Simulation summary

We ran PET-OMATPES, in a cluster expansion on structures that the potential relaxed and DFT didn't on herbertsmithite (Cu3ZnO6H6Cl2) (pair: Cu Zn) (remark: or higher) and found that its temperature for complete loss of chemical long-range order from an MLIP cluster expansion (CE) is 4000 K.